According to r²SCAN, a cubic boron arsenide(110) slab [F-43m, cubic] has a surface energy per unit area of 1.60 J/m2.
At the HSE level, Tb2MgS4 [I-42d, tetragonal] (remark: 4f levels left out) shows a calculated Eg (direct) of 3.13 eV.